Calculated properties

Crystal, Space group, System, Theory, Mean initial-state E_B(O 1s) [eV], Site-to-site spread (max − min) of O 1s binding energies in the initial-state approximation [eV]
La2Ce2O7, Fd-3m, element: O, "r2SCAN, initial state alone", 526.21, 0.33